DFT results

amorphous Ga-Zn mixed oxide with a molar Ga-to-Zn ratio of 1:1, O atom (bonded to 2 Ga and 2 Zn; to 2 Ga and 1 Zn without the defect; 3.88 Å from the defect) at interstitial H (charge -1; as H on metal; nearest metals Zn at 1.7 Å, Zn at 1.7 Å, Zn at 3.2 Å, Ga at 3.3 Å and Ga at 3.3 Å) by HSE06 on r2SCAN geometries (remark: such values missed their lab check; a learned potential made the glass; usually not the lowest form at this charge) -> NQCC C_Q for ¹⁷O 4.81 MHz